Calculated properties

At the LAK + Boltzmann transport with a constant relaxation time level, Rb2Au3Tl (Pmma) (r2SCAN structure, axes a < b < c) (remark: the same calculation in r2SCAN missed its lab check on Hall coefficients for a constant mean free path; the mean Hall coefficient's sign depends on the scattering that is assumed; so anisotropic that a polycrystal's value can lie far from the mean) shows an ordinary weak-field Hall coefficient at 295 K (negative if electron-like) (field along a) of -156 ×10⁻¹⁰ m³/C, an ordinary weak-field Hall coefficient at 295 K (negative if electron-like) (field along b) of 109 ×10⁻¹⁰ m³/C, an ordinary weak-field Hall coefficient at 295 K (negative if electron-like) (field along c) of 74.3 ×10⁻¹⁰ m³/C and an ordinary weak-field Hall coefficient at 295 K (negative if electron-like) (averaged over directions) of 9.22 ×10⁻¹⁰ m³/C. At the ωB97M-V//ωB97X-D3(BJ) level, the gas-phase dissociative ionization e⁻ + MoF2(NH2) → MoF(NH2)⁺ + F + 2 e⁻ (remark: not checked against measurements) shows a thermochemical threshold energy at 0 K of 13.22 eV. At the r2SCAN meta-GGA level, a single N-for-O substitution in an amorphous oxide with cation composition In:Ga:Zn = 3:1:2 (O site originally coordinated by three In at 2.03, 2.05 and 2.08 Å, Fermi level at the CBM, relative to ½N2 and ½O2) (remark: a learned potential made the glass; not checked against measurements, and a related check on crystals missed; a single hole may be bound too weakly; one site in one model) shows a formation energy (charge 0) of 4.70 eV. According to PBEsol on r2SCAN+rVV10 geometries, a t-HfO2 (100) slab in vacuum (P42/nmc, 8 cation layers) (indexed with a = 3.6 Å, b = 3.6 Å, c = 5.2 Å, 3 × (O → NH) per 37 Å² on each surface) (remark: not checked against measurements) has an energy of the crystal that it was cut from relative to the bulk monoclinic (P21/c) phase of 134.8 meV per cation. According to DFT-LDA, LaScO3 (perovskite) ((001) thin film, +1% in-plane biaxial strain, P21/m, pseudocubic setting with a ≤ b, single domain, clamped cell, 0 K) (remark: not checked against measurements) has a permittivity between fields of ±1 MV/cm (normal to the film) of 28.7, a polarization induced by 1 MV/cm (normal to the film) of 2.45 μC/cm² and an energy density stored at 1 MV/cm (normal to the film) of 1.23 J/cm³. According to r2SCAN+rVV10, a short-circuited Al(001)/BaTiO3(001)/Al(001) capacitor with a tetragonal P4mm film (17 cation planes thick, ending in BaO, fcc Al strained to fit the film, abrupt single-domain model) (remark: not checked against measurements; an electrode reconstructed; carriers spilled into the film in r2SCAN+rVV10, so barriers and fields reflect a pinned band edge, not the interface) has an out-of-plane zero-field polarization of the structure in the film's middle of 8.9 μC/cm². According to r2SCAN meta-GGA, an O atom (bonded to 2 In and 2 Zn; 3.85 Å from the defect) at interstitial H (charge -1; as a hydroxyl; nearest metals Ga at 2.4 Å, In at 2.4 Å, In at 2.7 Å, Ga at 2.9 Å and In at 2.9 Å) in amorphous multicomponent oxide with In, Ga and Zn cations in a mole ratio of 5:1:3 (remark: not checked against measurements; a learned potential made the glass; the structure isn't a minimum in HSE06; metals trap two of the electrons, and in HSE06 such forms are almost never as stable as charge +1; includes a lasting rearrangement of the glass; without the cell's charged background, about 0.2 eV higher per unit of positive charge; with the core hole its sign may differ) has an initial-state O 1s binding-energy shift (relative to its element's mean in the defect-free film) of -0.35 eV and an initial-state O 1s binding-energy shift (relative to the same atom without the defect) of -0.17 eV. According to CCSD(T)//ωB97X-D3(BJ), the gas-phase dissociative ionization e⁻ + GeMe2I → GeMeI⁺ + CH3 + 2 e⁻ (remark: not checked against measurements) has a thermochemical threshold energy at 0 K of 10.21 eV. At the PBEsol ΔSCF on r2SCAN+rVV10 geometries level, a Cl atom (in Cl2P; bonded to P; accepting an H bond from O; one of 2 alike) of reacted PCl3 (split into Cl2P (on O) and HCl (with H from the slab, with no bond to the surface)) on hydroxylated α-Al2O3(0001), with 15.3 bridging OH per nm² (coverage 0.73 per nm²) (remark: not checked against measurements; other products may be lower) shows a core-level Cl 2p3/2 binding-energy shift (relative to Cl bonded to P in gaseous PCl3) of -2.80 eV. According to r2SCAN+rVV10, Si(100) 2×1 with both atoms of every dimer bearing one H, after 2.5 HCl per nm² have adsorbed (1.18 nm² surface cell) (remark: a rebuilt layer, which a real surface needn't reach; this method missed its lab check on level shifts) has a highest occupied level of the slab (relative to vacuum) of -5.62 eV and a lowest unoccupied level of the slab (relative to vacuum) of -4.03 eV. According to rev-vdW-DF2, the reaction PtF6(g) + 3 SiH3CH3(g) → PtSi(s) + 2 SiF3CH3(g) + 9/2 H2(g) + CH3(g) (remark: this method missed its lab check, putting depositions too far uphill) has an electronic reaction energy of -16.08 eV, a reaction free energy with each gas at 1 bar (200 °C) of -18.11 eV, a reaction free energy with each gas at 1 bar (300 °C) of -18.49 eV and a reaction free energy with each gas at 1 bar (400 °C) of -18.88 eV. According to CCSD(T)//PBE0-D3(BJ), the gas-phase reaction Al(CH3CH2CH2CH2)(CH3)2 → AlH(CH3)2 + CH3CH2CHCH2 (remark: the same calculation in ωB97M-V missed its lab check) has a reaction enthalpy at 298 K of 112.1 kJ/mol. At the DFT (PBEsol) level, F interstitial in a TiN(001)/amorphous HfO2/TiN(001) stack containing 5.2 additional O per nm² (in the electrode, 2.3 Å from interface 1, 8.6×10¹³ cm⁻²) (remark: one site in one model; the defect moves or rebonds away from this site; only metastable here) shows a Bader charge of the F atom of -0.85 e. At the r2SCAN-D4/SMD//B3LYP-D4 level, the aqueous cleavage of the Si-N bond of Si(NH2)2F-NHSiH3 (a cluster model of silicon nitride) by water (helped by H2PO4⁻) (3 further explicit waters, etchant at 1 mol/L, associative path) (remark: this method missed its lab check; ωB97M-V's Si-N barriers are far below those from measured etch rates) shows a Gibbs energy barrier at 25 °C (largest rise from the reactants or any minimum reached first) of 32.3 kJ/mol and a log10 of the Eyring rate per bond in s⁻¹ (25 °C, 1 mol/L of etchant) of 7.1. According to transition-state theory on optB88-vdW//r2SCAN+rVV10, the reaction OH* + PhPO3H2 → C6H6O3P* + H2O (PhPO3H2 = phenylphosphonic acid) on methylated amorphous SiO2 (a model of SiOCH), with 2.8 Si-CH3 and 1.4 OH per nm² (1.45 nm² cell, gas at 10 Pa) (remark: r2SCAN+rVV10 missed its lab check on sticking probabilities; one patch of a glass that a learned potential made; the slab may have a lower form) has a Arrhenius activation energy of the reaction from the adsorbed state (250 °C) of 1.98 eV, a log10 of the rate constant of the reaction from the adsorbed state in s⁻¹ (250 °C) of -5.9 and a log10 of the reaction probability per collision (250 °C) of -10.3. At the HSE06//r2SCAN+rVV10 level, the hydroxylated MgO(111) surface (13.1 bridging OH per nm²) after adsorption of 8.7 HF per nm² (0.92 nm² surface cell) (remark: a rebuilt layer, which a real surface needn't reach) shows a highest occupied level of the slab's upper half (relative to vacuum) of -7.98 eV. At the HISS level, an interstitial N2 molecule in amorphous In-Ga-Zn oxide (In:Ga:Zn = 1:1:4) (at a site beside a void where it rests at charge 0 as an N2 molecule, with N bonded to Zn at 2.44 Å, and N bonded to no metal, Fermi level at the conduction band minimum, against N2 gas) (remark: a learned potential made the glass; not checked against measurements; without dispersion; one site in one model) shows a formation energy (charge 0) of 1.59 eV. At the DD-PBE0 + transition-state theory with r2SCAN prefactors level, a molecule of H2 occupying an interstice of an amorphous InGaZnO4 network quenched at 270 kelvin per picosecond (averaged over sites bordering voids) (remark: a learned potential made the glass; not checked against measurements) shows a log10 of the lowest-barrier hop's rate per second (charge 0, H2 moves to another place, at 100 °C) of 2.9, a log10 of the lowest-barrier hop's rate per second (charge 0, H2 moves to another place, at 250 °C) of 5.6 and a log10 of the lowest-barrier hop's rate per second (charge 0, H2 moves to another place, at 400 °C) of 7.1. At the optB88-vdW//rev-vdW-DF2 level, Al(CH3)BrCl on Al/Sc-terminated Al3Sc(111) (remark: the same calculation in rev-vdW-DF2 missed its lab check; some starts fell apart, so it may be short-lived) shows an adsorption energy (negative if bound) of -1.89 eV and a formation energy (against Al(s), HBr(g), CH4(g), HCl(g) and H2(g)) of -3.65 eV. At the RPBE//PBE0-D3(BJ) level, the gas-phase reaction SiCl3OH → SiCl2O + HCl (remark: not checked against measurements) shows a reaction enthalpy at 298 K of 230.8 kJ/mol. At the optB88-vdW//r2SCAN+rVV10 level, bis(ethylbenzene)molybdenum adsorbed on a full inhibitor layer of acetic acid (bound by AcOH + NH2* → C2H3O2* + NH3; 4.3 per nm²) on NH2/NH-terminated amorphous Si3N4 (4.3 NH2/nm², 4.3 NH/nm²) (1.16 nm² supercell) (remark: not checked against measurements; crowded by its periodic images; one patch of a glass that a learned potential made; the slab has a lower form) shows a molecular adsorption energy (negative if bound) of -1.23 eV. At the CCSD(T)//ωB97X-D3(BJ) level, the formation of the SnF2⁺/F⁻ ion pair in electron collisions with free SnF3 molecules (remark: not checked against measurements) shows a thermochemical threshold energy at 0 K of 10.38 eV. At the RPBE level, a single Cu adatom on Cu(100) with 25% of the surface-layer atoms replaced by Ru (remark: the same calculation in r2SCAN+rVV10 missed its lab check on metal adatoms; the slab's magnetism may be an artefact; the added element's arrangement is assumed) shows an adsorption energy from the free atom (negative if bound) of -2.742 eV. At the a mean-field microkinetic model on RPBE//rev-vdW-DF2 (worse than guessing on published processes) level, thermal ALD of Mo on Mo(110) from Mo(CH2CHCHCH2)3, then O2, then H2 (doses: 10 Pa for 2 s then 100 Pa for 10 s then 100 Pa for 10 s, with 5 s purges) (remark: this model missed its lab check; depends on steps whose barriers are unknown; the precursor already loosens a ligand as it lands; the model has no sink for the precursor's carbon, so any that stays limits growth; saturation is unsure, as dense layers rebuild the surface; the window has gaps) shows a lowest temperature of the ALD window (scanned from 50 to 400 °C) of 250 °C.